At the PBEsol+DMFT level, A15 Nb₃Ir shows a long-time d-shell moment in the paramagnet (maximum over sites) of 0.071 μ_B and a largest instantaneous d-shell moment m_inst of 1.719 μ_B.
At the PBEsol level, N substituting for O (next to 1 Bi) in La6BiO12 [R-3] (1 in 24) shows a substitution energy E_sub of 5.0 eV.
According to PBEsol, the (100) surface of Zr2PtGa2 [P4/mbm] (13.0 Å film) has a surface energy σ of 2.1 J/m2.
According to PBEsol, Al₆As₅P [Cm] has a relative permittivity εr (electronic contribution, averaged over directions) of 9.329 and an orientationally averaged refractive index in the long-wavelength limit of 3.054.